* NbWMo (I4mm): r2SCAN distance between the nearest tungsten and molybdenum atoms 2.73 Å, distance between the nearest niobium and molybdenum atoms 2.79 Å
* ZrFeCo (Imma): r2SCAN minimum Fe–Fe interatomic distance 2.45 Å, distance between the nearest iron and cobalt atoms 2.47 Å, distance between the nearest zirconium and iron atoms 2.85 Å
* Ba2AmTeO6 (R-3): r2SCAN distance between the nearest tellurium and oxygen atoms 1.96 Å, distance between the nearest americium and oxygen atoms 2.26 Å, distance between the nearest barium and oxygen atoms 2.72 Å
* CsLuBeSe3 (Cmcm): r2SCAN+rVV10 distance between the nearest beryllium and selenium atoms 2.23 Å, distance between the nearest lutetium and selenium atoms 2.75 Å, distance between the nearest cesium and selenium atoms 3.59 Å
* CaRh2In2 (P4/mbm, No. 127): r2SCAN distance between the nearest rhodium and indium atoms 2.73 Å, distance between the nearest calcium and indium atoms 3.08 Å
* MnCo5Al6 (Cmmm, No. 65): r2SCAN distance between the nearest cobalt and aluminum atoms 2.42 Å, distance between the nearest manganese and aluminum atoms 2.54 Å
* MgPdAgZn (F-43m): r2SCAN distance between the nearest magnesium and silver atoms 2.72 Å, distance between the nearest magnesium and palladium atoms 2.72 Å, distance between the nearest palladium and zinc atoms 2.72 Å
* Cu3InTiTe4 (P2_1/m, No. 11): r2SCAN+rVV10 minimum Cu–Cu interatomic distance 2.55 Å, distance between the nearest titanium and tellurium atoms 2.57 Å, distance between the nearest copper and tellurium atoms 2.59 Å, distance between the nearest indium and tellurium atoms 3.43 Å
* BaSeF6 (R-3m): r2SCAN distance between the nearest selenium and fluorine atoms 1.94 Å, distance between the nearest barium and fluorine atoms 2.80 Å
* V2Se3 (P-1, No. 2): r2SCAN distance between the nearest vanadium and selenium atoms 2.45 Å
* LaPdAgAu (R3m, No. 160): r2SCAN distance between the nearest palladium and silver atoms 2.73 Å, distance between the nearest silver and gold atoms 2.83 Å, distance between the nearest lanthanum and palladium atoms 3.04 Å
* BrF5 (Cmc2_1, No. 36): r2SCAN+rVV10 distance between the nearest bromine and fluorine atoms 1.72 Å